Calculated properties

HSE06+D3 run on CaMgAsCl (space group R-3m, no. 166), at 3 GPa finished: volume change = -8.603 %
PBEsol run on SnPb2CGe2 (space group I-4m2), +3.6% shear strain between [001] and [110] (remark: without LO-TO splitting) finished: highest-frequency Γ mode without LO–TO splitting = 407 cm^-1
HLE16 run on CaMnCr4Se8 (space group F-43m), +1% uniaxial strain along [111] finished: net magnetization = 1.21 μB per atom
PBEsol run on BaLa2O2 (space group I4/mmm) (remark: without LO-TO splitting) finished: highest-frequency Γ mode without LO–TO splitting = 367 cm^-1
LDA run on AgHg2GaS4 (space group I-42m, no. 121), -1% biaxial strain in the (001) plane (remark: without LO-TO splitting) finished: highest-frequency Γ mode without LO–TO splitting = 340 cm^-1
HSE06 run on Ni2CuSi (space group I4/mmm, no. 139) finished: lowest optical phonon frequency at Γ (imaginary shown as negative) = 152.3 cm^-1
PBEsol run on AgNi3Al4 (space group Cmmm, no. 65) finished: θD from the mean sound velocity = 432.9 K
LDA run on AlGaPBi (space group Cc, no. 9) finished: formation energy from the elements = -0.21 eV atom⁻¹